Simulation summary

Q: What does r2SCAN+U give for GdYb2VO6 (C2/m)?
A: The Fermi-level DOS including spin-orbit effects is 1.07 per eV per atom.

Task: estimate the r²SCAN result for Cu2MgSiSe3S (Cm).
Answer: C11 116 GPa, C12 41.2 GPa, C13 58.2 GPa, C22 116 GPa, C23 55.7 GPa and C33 87.2 GPa

Task: estimate the r²SCAN result for La4Al5Br2 (Cmmm).
Answer: La 5d PDOS at EF (states/eV/La atom) 0.76, La 4f PDOS at EF (states/eV/La atom) 0.058, Al 3p PDOS at EF (states/eV/Al atom) 0.20 and Br 4p PDOS at EF (states/eV/Br atom) 0.035

Task: estimate the HSE result for Li3Er3SnS8 (R-3m) (remark: 4f levels left out).
Answer: calculated minimum direct band gap 1.70 eV, calculated Eg^SOC 1.65 eV and calculated lowest direct bandgap including spin-orbit interaction 1.67 eV

Task: estimate the r2SCAN shifted to the HSE06 gap result for LiRa2ReO6 (Fm-3m).
Answer: direct absorption edge (α = 10 μm⁻¹) 3.85 eV, direct absorption coefficient at 589 nm 0.00 per μm and maximum theoretical PV efficiency for a 0.5-micrometer-thick absorber (direct absorption only) 0.9 %

Q: What does r2SCAN+rVV10 give for PbIn2Te2Se2 (Cccm)?
A: The atomic volume is 31.5 Å^3/atom.

Q: What does r2SCAN+rVV10 give for C14H38N8NiO12 (P-1)?
A: The electron band mass is 14.00 mₑ.

Task: estimate the r2SCAN+U shifted to the HSE06 gap result for Tl3MoF7 (Cm).
Answer: refractive index extrapolated to infinite wavelength 1.85, high-frequency dielectric constant 3.43, RI at 589 nm 1.90, double refraction at long wavelengths 0.040, birefringence at a wavelength of 589 nm 0.049 and Abbe no. 22

Task: estimate the r²SCAN result for Ba2SrO3 (Fddd).
Answer: atomic volume 19.9 Å^3/atom

Task: estimate the r2SCAN+rVV10 result for K3ScNp2Te6 (C2/m).
Answer: DOS-weighted average of E − E_VBM over occupied Np 5f states -0.55 eV, occupation n_5s per Te atom 1.7, DOS-weighted average of E − E_VBM over occupied Te 5s states -10.57 eV, occupation n_5p per Te atom 4.8 and DOS-weighted average of E − E_VBM over occupied Te 5p states -2.17 eV

Q: What does r²SCAN give for Ti5Rh4In (P4/mmm)?
A: The C11 is 272 GPa, the C12 is 74.3 GPa, the C13 is 130 GPa, the C33 is 222 GPa, the C44 is 66.8 GPa and the C66 is 48.1 GPa.

Task: estimate the r2SCAN+rVV10 result for Rb3Ag2CaBr9 (P-3m1).
Answer: Bader partial charge averaged over Rb sites 0.88 e, Bader partial charge averaged over Ag sites 0.68 e, Bader partial charge averaged over Ca sites 1.52 e and Bader partial charge averaged over Br sites -0.61 e